trigonal InGa₄AlN₆ (P3, No. 143) / r2SCAN / m_h* (harmonic average over directions) 0.464 m₀ / Ga₅AlN₆–In₅AlN₆ mixing energy (P31m endmembers as reference) 7.385 meV per atom
cubic VPtSi (F-43m, No. 216), (1 1 0) facet, film thickness 6.1 Å / PBEsol / specific surface energy 1.98 J/m^2
δ′-Ti₂N, (1 0 0) facet, film thickness 4.1 Å / r2SCAN / specific surface energy 1.95 J/m^2
Ta3Nb4VC2N6 (Cm) / RPBE (remark: doubtful: it includes the strain energy of another functional's geometry) / Ta₃Nb₄VN₈–Ta₃Nb₄VC₈ mixing energy (Cm endmembers as reference) -23.89 meV per atom
tetragonal Hf₅TiCr₂N₈ (I4/mmm, No. 139) / r2SCAN / computed band gap 0.00 eV
monoclinic Ge₅SSe₂Te₂ (Cm, No. 8), (0 1 0) facet, film thickness 6.0 Å / PBEsol (remark: doubtful: the cell's symmetry or starting geometry may have kept it from a lower structure) / specific surface energy 0.43 J/m^2
trigonal Ta₄CN (P-3m1, No. 164) / optB88-vdW / N(E) within ~0.4 eV of E_F 0.361 states/eV per atom
rhombohedral InGaAl₄N₆ (R3, No. 146) / PET-OMAD-S+D3(BJ) (machine-learned potential) / formation energy per atom -1.13 eV/atom
rhombohedral BiFeO3 (R3c), Pb substituting for Bi, 1 in 6 / PBEsol / unit-cell edge length a 5.522 Å / lattice parameter c 13.58 Å / average bond length at the dopant site (6 nearest neighbors) 2.533 Å / volume change per atom -1.191 %
NaCl-type ScS / PBE / N(E) within ~0.4 eV of E_F 0.565 states/eV per atom
orthorhombic Sn₂GeSiO₈ (Imm2, No. 44), Bi_Sn (site 2 of 2), 16.7% Bi substitution / PBE (remark: doubtful) / net magnetic moment of the simulation cell (spin only) 0.105 Bohr magnetons / maximum local spin moment 0.023 Bohr magnetons
tetragonal BiOI (P4/nmm) / rev-vdW-DF2 / computed largest eigenvalue gap in the neighborhood of the Fermi level 1.488 eV / computed occupied-unoccupied gap 1.488 eV; vs experiment: band gap = 1.8 eV